Calculated properties

| Compound | Symmetry | Case | Method | Remark | Result |
|---|---|---|---|---|---|
| O DB with two Hf back bonds near the amorphous HfO₂/monolayer MoS₂ interface | - | 1.2 Å into the amorphous HfO2 from interface 1, total charge 0, reaction: O-H → bare O + H on a nearby anion | HISS + transition-state theory with a kT/h prefactor | one path at one site in one model; the products have a lower arrangement; not checked against measurements | log10 of the zero-point-corrected reverse rate per second (at 125 °C) 10.7; log10 of the zero-point-corrected reverse rate per second (at 400 °C) 11.8 |
| GaN | - | B–Li complex (BGa–LiGa), charge -1, spin 1/2, about C1 symmetry, nucleus: Ga with 4 N at 1.93 to 2.00 Å, 4.38 Å from the atom with the most spin | DD-PBE0 on HSE06 geometries | - | quadrupole coupling eQVzz/h of ⁶⁹Ga 9.47 MHz; net spin on the atom (in its Voronoi cell) 0.012 electrons |
| amorphous multicomponent oxide with In, Ga and Zn cations in a mole ratio of 1:4:1 | - | O atom (bonded to 2 In, 1 Ga and 1 Zn; 3.77 Å from the defect) at an O vacancy holding one H (charge -1; as H on metal; the missing O was bonded to 2 Ga; nearest metals Ga at 1.9 Å, Ga at 2.3 Å, Zn at 2.6 Å, Ga at 2.9 Å and Zn at 3.0 Å) | LAK on r2SCAN geometries | such values missed their lab check; a learned potential made the glass; metals trap two of the electrons, and in HSE06 such forms are almost never as stable as charge +1 | quadrupole coupling C_Q of ¹⁷O -2.73 MHz |
| 4H-SiC | - | complex of substitutional F on the C site and substitutional vanadium on the Si site, 4H polytype, charge +3, spin 1/2, on the quasi-cubic site of C and the quasi-cubic site of Si, about C1 symmetry, nucleus: V with 4 C at 1.89 to 2.18 Å and 3 Si at 2.56 to 2.62 Å, part of the defect and with the most spin | DFT-HSE06 | - | net spin on the atom (in its Voronoi cell) 0.977 electrons; net s spin on the atom (in its PAW sphere) 0.007 electrons; net d spin on the atom (in its PAW sphere) 0.951 electrons |
| bare (110)-oriented molybdenum surface | - | N atom (bonded to 3 C and Al) of intact adsorbed AlH3(NMe3), coverage 0.89 per nm² | r2SCAN+rVV10 | at best metastable, as a reacted form is lower | bond length N-C 1.48 Å; bond length N-Al 1.99 Å; height above the adsorbate-free surface's top heavy atom 4.0 Å |
| amorphous multicomponent oxide with In, Ga and Zn cations in a mole ratio of 5:1:6 | - | O atom (bonded to 1 In and 2 Zn; 2.79 Å from the defect) at an O vacancy (charge +2; the missing O was bonded to 3 In and 1 Ga; nearest metals In at 2.4 Å, In at 2.5 Å, Ga at 2.6 Å, In at 2.8 Å and Zn at 3.4 Å) | DFT-r2SCAN | such values missed their lab check; a learned potential made the glass | quadrupole coupling C_Q of ¹⁷O 4.21 MHz; field-gradient asymmetry η 0.54 |
| (101̄0)-cut slab of B4 (wurtzite, P63mc) AlN with 6 cationic layers and vacuum on both sides | - | 3×2 cell, bare, doped with 1 Ga for Al per 92 Å² cell, dopants in the middle layers | one-shot HSE06 on r2SCAN+rVV10 orbitals and geometries | not checked against measurements; the k-mesh can miss a band edge | ionisation energy (mean of both faces) 6.45 eV; electron affinity (mean of both faces) 2.49 eV; theoretical band gap (counting any surface states) 4.0 eV |
| BPSG dielectric containing three boron and two phosphorus atoms per 14 silicon atoms (represented by Si₂₈B₆P₄O₇₅) | - | reaction Si-O + H2S → Si-SH + H-O of one molecule with one Si-O bond, at one 1.62 Å bond picked for a low transition state, with the attacked Si bonded to 4 O, and the leaving O to 2 Si at an angle of 144° to the bond, with the molecule beside it, before it reacts | r2SCAN+rVV10 | the glass is a bond-switching model | Bader charge of the attacked Si 3.27 e; Bader charge of the leaving O -1.64 e; Bader charge of the molecule's S 0.07 e; Bader charge of the transferred H 0.01 e |
| single W adatom on Cu(111) with 0.25 ML Mo substituted into the top layer | - | - | RPBE | not checked against measurements; a lower route may have been missed; a lower site may have been missed; the adatom is metastable, as it's lower once it enters or rearranges the surface; it may sink or react before it hops; the adatom is partly embedded, or the surface buckles under it; the program warned about an electronic state; the added element's arrangement is assumed | barrier for exchange with a surface atom 0.609 eV |
| gaseous SiH2=NH | - | name: silanimine | G0W0@ωB97X-D3(BJ)//ωB97X-D3(BJ) | - | binding energy of occupied level 1 (counted from the highest, with levels of like energy grouped) 10.1 eV; binding energy of occupied level 2 (counted from the highest, with levels of like energy grouped) 10.2 eV; binding energy of occupied level 3 (counted from the highest, with levels of like energy grouped) 13.6 eV; binding energy of occupied level 4 (counted from the highest, with levels of like energy grouped) 14.9 eV; binding energy of occupied level 5 (counted from the highest, with levels of like energy grouped) 18.0 eV |
| hydroxylated m-HfO₂(1̄11) surface (OH coverage: 2.3 nm⁻² terminal, 2.3 nm⁻² bridging) | - | band of the antisymmetric Hf-O stretch of O bonded to three Hf and Mo (mixed with the Mo-O stretch of O bonded to three Hf and Mo; the highest in wavenumber of 3 such; one mode per cell) at the reacting site after the step O-MoF5* + H2O → O-MoF4(OH)* + HF (earlier: MoF6 binds at O-H and loses F as HF), 1.3 nm² cell | rev-vdW-DF2 | not checked against measurements; other bonds also changed, which the equation doesn't show; the product may have lower forms; less sure, as it couples to atoms that were held | infrared intensity (per cell, field normal to the surface) 30 km/mol |
| wet-etch step in which aqueous NH₂O⁻ breaks the Si-H bond of the silicon model cluster SiH₂(SiH₃)-H | - | 3 further explicit waters, etchant at 1 mol/L, associative path | ωB97M-V/SMD//B3LYP-D4 | this method missed its lab check | gas-phase electronic part of the Gibbs energy barrier at 25 °C -5.6 kJ/mol; continuum solvation part of the Gibbs energy barrier at 25 °C 24.4 kJ/mol; zero-point part of the Gibbs energy barrier at 25 °C -0.5 kJ/mol; thermal enthalpy part of the Gibbs energy barrier at 25 °C -0.5 kJ/mol; entropic (-TΔS) part of the Gibbs energy barrier at 25 °C 49.4 kJ/mol |
| near-interfacial germanium vacancy in a SiO₂/Si₀.₇₅Ge₀.₂₅ heterostructure ((110) orientation, Si₀.₇₅Ge₀.₂₅ strained to match Si) | - | 2.8 Å into the Si0.75Ge0.25 from interface 1, at a site bonded to 4 Si | DFT-HSE06 | one site in one model; one charge is only metastable; a nearby site is lower; a lower state of another sort isn't counted; includes a wider rearrangement of the stack; not converged with the cell's size; this method missed its lab check | transition level above valence band of Si0.75Ge0.25 (+1/0) -0.65 eV; transition level below conduction band of Si0.75Ge0.25 (+1/0) 1.54 eV; transition level above valence band of amorphous SiO2 (+1/0) 3.17 eV; transition level below conduction band of amorphous SiO2 (+1/0) 4.30 eV |
| Si in place of C close to the boundary between the SiO₂ film and the 4H-SiC(11̄00) substrate | - | 2.1 Å into the 4H-SiC from interface 2, at a site bonded to 4 Si | TASK | one site in one model; includes a wider rearrangement of the stack; its depth differs with its charge; the same calculation in HSE06 missed its lab check | effective correlation energy U (charge +2) 0.74 eV; effective correlation energy U (charge +1) -0.19 eV |
| CuBe | Pm-3m | (211) surface, 16.4 Å slab, relaxed in the 1×1 cell, cut between atomic planes 1.09 Å apart, with Cu and Be outermost on both sides, for the Be atom 0.03 Å below the outermost atom | DFT-r2SCAN | - | outward displacement from the bulk site -0.19 Å; lateral displacement from the bulk site 0.06 Å; Bader charge 1.28 e; shortest Be-Cu distance 2.182 Å |
| GaP | - | Zn–Zn complex (ZnGa–ZnGa), charge -1, spin 1/2, about C2v symmetry, nucleus: Ga with 4 P at 2.36 to 2.38 Å, 5.91 Å from the atom with the most spin, mean of 2 alike | r2SCAN on HSE06 geometries | probably depends on the cell's size | net spin on the atom (in its Voronoi cell) 0.009 electrons |